Computed values

compound & space group & functional & result \\
\hline
KMnGa₂As & P4/nmm & DFT (PBE) & calculated band gap 0.00 eV \\
Cu₃TaTe₃S & R3m & r2SCAN meta-GGA & density 6.51 g/cm³; energy above competing phases 2 meV/atom; cohesive energy 4.10 eV/atom \\
MgMnO₃ & R-3 & r2SCAN+rVV10 & formation energy -2.53 eV per atom \\
CdThBr₆ & P-31c & r2SCAN+rVV10 & density 5.06 g/cm³; energy above competing phases 50 meV/atom; cohesive energy 3.65 eV/atom \\